Simulation summary

| Compound | System | Functional | Remark | Result |
|---|---|---|---|---|
| (101) face of alpha-cristobalite (SiO₂) bearing 4.9 NH₂ groups per square nanometer | surface Si atom (bonded to 3 O, and to O of the adsorbate; 1.6 Å below the adsorbate-free surface's top heavy atom) beside reacted O3 (split into H2NO (with NH2 from the slab, with no bond to the surface) and O2 (on Si)), adsorbed at a surface density of 0.61 × 10¹⁴ per cm² | r²SCAN+rVV10 | one of several forms of this termination; the surface is metastable, as it has a lower form; other products may be lower | r(Si-O) 1.61 Å; surface–adsorbate Si–O bond length 1.66 Å |
| Si0.5Ge0.5(100), with OH on each dimer's Si and H on its Ge, on alternate sides of the row | surface Si atom (bonded to O, Si and Ge, and to O of the adsorbate; 1.4 Å below the adsorbate-free surface's top heavy atom) beside reacted hexafluoroacetylacetone (enol) (inserted into a surface Ge-Si bond), coverage 0.82 per nm² | r²SCAN+rVV10 | one random arrangement of the alloy; other products may be lower | r(Si-O) 1.65 Å; Si–Si bond length 2.36 Å; r(Si-Ge) 2.38 Å; surface–adsorbate Si–O bond length 1.67 Å |